## ULi₂N₂ (P-3m1)
PBEsol+D4 results
mean density of states in a window of roughly ±0.4 eV centred on EF: 0.840 states/eV per atom
electron spin polarization in an energy window around EF: 50.21 %
largest single-site spin moment (m_max): 1.244 μ_B

## kagome-staircase nickel orthovanadate, In substitutional on Ni (In_Ni) (site 2 of 2), substituted fraction x = 1/6
r2SCAN+rVV10 results
total spin magnetic moment of the cell: 9 μ_B
largest single-site spin moment (m_max): 1.600 μ_B